DFT results

Calculations on the reaction Ni(dmap)2* → Ni(CH3N(CH3)CHCH(CH3)O)(dmap)* + H* on Si-terminated NiSi2(111) (dmap: 1-dimethylamino-2-propoxide) with rev-vdW-DF2 (remark: this method puts whole depositions too far uphill) yield a reaction energy with each species adsorbed separately of -1.54 eV.
With DFT-r2SCAN, we obtain for an O atom (bonded to 3 In and 1 Ga; 3.46 Å from the defect) at an O vacancy holding two H (charge 0; as two H on metals; the missing O was bonded to 2 In and 2 Ga; nearest metals Ga at 2.1 Å, In at 2.1 Å, Ga at 2.2 Å, In at 2.5 Å and Ga at 3.3 Å) in amorphous indium-gallium oxide (3:1 In:Ga) (remark: not checked against measurements; a learned potential made the glass; with the core hole its sign may differ) an O 1s binding energy shift in the initial-state approximation, relative to the O mean in the pristine film of 0.33 eV and a change in the atom's initial-state O 1s binding energy on introducing the defect of 0.03 eV.
With rev-vdW-DF2, we obtain for MoH(cyclo[CCHCHCHCH])(CO)3 adsorbed on Mo(110) (remark: some starts fell apart, so it may be short-lived) a largest C-O bond length inside the adsorbate of 1.35 Å and a r(Mo–H) within the adsorbate of 2.17 Å.
Calculations on the SnO(OH)⁻ + OH channel of dissociative attachment to SnO(OH)2 in the gas phase with ωB97M-V//ωB97X-D3(BJ) (remark: not checked against measurements) yield a thermodynamic threshold energy at 0 K of 0.12 eV.
Calculations on interstitial Cr in BN (F-43m) (in the growth that favours it most, with chemical potentials relative to the elements of 0 eV for Cr) with r2SCAN with HSE06 band edges (remark: a lower state may be missing; an unsure finite-size correction; not checked against measurements) yield a ΔEf(q = +3) with the Fermi energy at the VBM of 8.52 eV and a ΔEf(q = +2) with the Fermi energy at the VBM of 8.82 eV.
With transition-state theory on optB88-vdW//r2SCAN+rVV10, we obtain for tetrakis(dimethylamido)hafnium adsorbed on a full inhibitor layer of aniline (bound by aniline → aniline*; 1.8 per nm²) on bare Pt(111) surface (lateral cell area 1.67 nm², under 10 Pa of gas) (remark: not checked against measurements; with estimated vibrations) a log10 of the equilibrium fractional coverage of the molecular (non-dissociated) precursor state at 250 °C, ignoring its reactions of -6.2.
With DFT-HSE06, we obtain for Ta at an interstitial site (Ta_{i}) in gamma-InSe (remark: a lower state may be missing; spin-orbit coupling matters here, and is left out; less sure for a partly filled d or f shell; a charge may not be stable; this method missed its lab check) a trap level Et − Ev (+3/+2) of 0.23 eV and a trap depth Ec − Et (+3/+2) of 0.93 eV.
Calculations on Al(CH3)Cl* → AlCl* + CH3* on Ru(0001) with rev-vdW-DF2 (remark: this method missed its lab check; no saddle was found on the path) yield an Ea along the proposed path (from the adsorbed reactant) of 0.23 eV.
With ωB97X-D3(BJ), we obtain for gaseous InEt⁻ (doublet, anion of: ethylindium) (remark: more diffuse functions might bind the anion more) a distance from central In to ligand C of 2.281 Å.
With DD-RSH-CAM, we obtain for substitutional Ga on the C site (Ga_{C}) in 3C-SiC (F-43m) a dNN(Ga–Si) at q = 0 of 2.16 Å, a displacement of Ga from the lattice site in charge state 0 of 0.07 Å, a dNN(Ga–Si) at q = -1 of 2.16 Å and a displacement of Ga from the lattice site in charge state -1 of 0.00 Å.
With LAK on r2SCAN geometries, we obtain for an O atom (bonded to 1 In, 1 Ga and 1 Zn at 1.88 to 2.06 Å) in low-density non-crystalline InGaZnO4 (mass density 5.24 g/cm³) (defect-free, melt-quenched sample 3) (remark: such values missed their lab check; a learned potential made the glass) a ¹⁷O quadrupole coupling C_Q (eQV_zz/h) of -4.28 MHz.
Calculations on the aqueous half-reaction [SnF2(H2O)4]²⁺ + 2 e⁻ ⇌ [SnF2(H2O)] + 3 H2O with ωB97M-V/SMD//B3LYP-D4 with 12 explicit outer waters plus a DLPNO-CCSD(T) correction found without them (remark: the method's mean absolute error on like measurements is 0.09 V) yield a standard reduction potential vs. SHE of 0.09 V.
Calculations on O at an interstitial site (O_{i}) in Nb (Im-3m) with RPBE + defect scattering theory yield a residual resistivity per atomic percent in the dilute limit of 4.58 μΩ cm per at.%.
With RPBE//rev-vdW-DF2, we obtain for Cl4 Nb1 (C2/m) (remark: not checked against measurements) a harmonic ΔG of formation from Nb(s) + Cl2(g) at 200 °C and 1 bar Cl2 of -0.883 eV atom⁻¹, a harmonic ΔG of formation from Nb(s) + Cl2(g) at 300 °C and 1 bar Cl2 of -0.819 eV atom⁻¹ and a harmonic ΔG of formation from Nb(s) + Cl2(g) at 400 °C and 1 bar Cl2 of -0.756 eV atom⁻¹.
With r2SCAN+rVV10, we obtain for the 7-cation-layer free-standing (110) slab of NaCl-type MgO (Fm-3m) (without adsorbed species) (remark: not checked against measurements; the k-mesh can miss a band edge) an E_vac − E_CBM(bulk) averaged over both faces of 0.15 eV.
With r2SCAN + a Boltzmann size-effect model, we obtain for Li1 Pt1 (P-6m2) (monocrystalline with (10-10) top facet, current flow in the plane of that facet and normal to [-12-10], zero surface specularity) (remark: not checked against measurements; its bulk resistivity comes from a calculation that missed its lab check) an electrical resistivity at T = 295 K for a square cross-section interconnect line with 5 nm width of 106 uOhm cm, an electrical resistivity at T = 295 K for a square cross-section interconnect line with 10 nm width of 57.7 uOhm cm and an electrical resistivity at T = 295 K for a square cross-section interconnect line with 20 nm width of 33.7 uOhm cm.